DFT results

Within LDA, a (0001) slab of Ni3S2 (nickel subsulfide) in R32 (9.3 Å film) is found to have a work function of 5.60 eV.

A two-dimensional crystal of Hf4SSe6Te in Cm (1 layer) was studied in rVV10, where its cleavage energy equals 0.36 J/m².

Within r2SCAN, the (001) surface of BaPdGe in P213 (13.5 Å film) is found to have a mean distance to the nearest neighbour of 2.666 Å, a distance between the film's outermost nuclei of 11.99 Å and a shortest distance between two atoms of 2.388 Å.

MnGaAlO4 in Cmcm was studied in HSE06 (remark: not the ground state), where its calculated widest gap near the Fermi level equals 2.571 eV, its calculated gap between filled and empty levels equals 2.571 eV and its largest spin moment on one atom equals 4.456 μB.

Fe_Mn (site 1 of 2) in Mn3Rh2Se8 in C2/m (1 in 6) was studied in r2SCAN (remark: not the ground state), where its net spin moment of the cell equals 21 μB and its largest spin moment on one atom equals 4.452 μB.

Within HSE06, neutral V_Pt (next to 4 Pt and 8 Rh) in Rh2Pt3 in I4/mmm (45-atom cell) is found to have a density of states within about 0.4 eV of the Fermi level of 1.065 states/eV per atom.

Within HISS+SOC, a (10-10) slab of TiNbSi in P-62m (17.6 Å film) (remark: doubtful: it includes the strain energy of another functional's geometry) is found to have a surface energy of 2.76 J/m².

Within PET-MAD-S 1.6 (machine-learned potential), Sc6InGaN8 in C2 is found to have a volume of 11.3 Å³ per atom.

Within LDA, a two-dimensional crystal of SnO2 (tin dioxide) is found to have an ionization potential of 8.66 eV.

Within LAK, a sheet of CrS2 in R3m (1 layer) is found to have a hole mass (harmonic mean over directions) of 0.849 m_e.

Within PBEsol, Fe15Co in Pm-3m is found to have a density of states within about 0.4 eV of the Fermi level of 0.904 states/eV per atom, a spin polarisation near the Fermi level of 28.98 % and a largest spin moment on one atom of 2.268 μB.

Within LDA, a (10-10) slab of CaAs in P-62m (11.3 Å film) (remark: doubtful: it includes the strain energy of another functional's geometry) is found to have a surface energy of 0.99 J/m².

Within r2SCAN, La2ZnVO6 in R-3 is found to have a calculated band gap of 0.62 eV.

In2Ga5P3Sb4 in R3m was studied in PET-MAD-S 1.6 (machine-learned potential), where its shear modulus (Hill average) equals 32.10 GPa, its Young's modulus (Hill average) equals 81.13 GPa, its elastic constant C11 equals 105.3 GPa, its elastic constant C12 equals 36.46 GPa, its elastic constant C13 equals 28.41 GPa and its elastic constant C33 equals 117.8 GPa.

Ga_Sn in Ba2Zn2GeSn in P-6m2 (1 in 4) was studied in r2SCAN+SOC (remark: doubtful: the average over energy may be far from the value at the Fermi level itself, and can even change the other way), where its density of states within about 0.4 eV of the Fermi level equals 0.345 states/eV per atom.

Within HISS, a (0001) film of Ru2Co5 (about 14 Å thick ({111} on the underlying cubic axes), with Fe for the outermost Ru) is found to have a density of states within about 0.2 eV of the Fermi level of 0.207 states/eV per atom, a spin polarisation near the Fermi level of 2.26 % and a largest spin moment on one atom of 3.281 μB.

A (1 1 0) slab of AgCu4 in I4/mmm (5.6 Å film) was studied in PBEsol, where its calculated band gap equals 0.00 eV.

A (1 0 0) slab of Li2BaGeO4 in I-42m (8.1 Å film) was studied in SevenNet-0 (machine-learned potential), where its surface energy equals 0.78 J/m².

Within HSE06, a (1 0 0) slab of MgHg2Zn2Se5 in I-4m2 (4.2 Å film) is found to have an ionization potential of 6.11 eV.

MoRh4 in I4/mmm was studied in HSE06, where its density of states within about 0.4 eV of the Fermi level equals 0.717 states/eV per atom.

Within r2SCAN, neutral Ni_Cu (next to 8 Al, 3 Cu and 3 Ni) in CoNi2Cu3Al6 in Cmmm (24-atom cell) is found to have a density of states within about 0.4 eV of the Fermi level of 0.300 states/eV per atom, a spin polarisation near the Fermi level of -9.30 %, a net spin moment of the cell of 1.936 μB and a largest spin moment on one atom of 1.032 μB.

Within AM05, a (0 0 1) slab of Na3NbSe4 in I-43m (7.4 Å film) is found to have an electron affinity of 4.14 eV.

Within LDA, neutral V_Al (site 4 of 5) in Al5PAs2Sb2 in R3m (70-atom cell) is found to have a largest spin moment on one atom of 0.474 μB.

Zr3Pt3Zn2Ga in Amm2 was studied in PET-MAD-S 1.6 (machine-learned potential) (remark: doubtful: the cell and its end members may not have kept one structure), where its energy of mixing from ZrPtGa and ZrPtZn in the P-62m structure equals -3.401 meV/atom.

Within r2SCAN, TaNb2Si6 in C222 is found to have an energy of formation of -0.51 eV per atom.

Within HSE06, Al3Ga3N5P in P1 is found to have a calculated band gap of 2.99 eV.

Within HSE06, a (1 1 0) slab of SrNiIn4 in Cmcm (8.6 Å film) is found to have a density of states within about 0.2 eV of the Fermi level of 0.493 states/eV per atom.

A (1 0 1) slab of IrNiSn4 in P4/mmm (3.6 Å film) was studied in HSE06 (remark: doubtful: it includes the strain energy of another functional's geometry), where its surface energy equals 0.83 J/m².

Bi_P (6-fold site) in WP2 (tungsten diphosphide) in C2/m (1 in 24) was studied in vdW-DF, where its density of states within about 0.4 eV of the Fermi level equals 0.352 states/eV per atom.

Cd_In (site 2 of 3) in Pt3In2 in P6_3/mmc (1 in 16) was studied in HSE06, where its density of states within about 0.4 eV of the Fermi level equals 0.201 states/eV per atom.

Ti2WCo3AlGe2 in Pm was studied in HSE06, where its net moment equals 0.32 μB per atom.

Zr3Ir2NiZnAl2 in Amm2 was studied in BEEF-vdW (remark: doubtful: it includes the strain energy of another functional's geometry), where its energy of formation equals -0.75 eV per atom.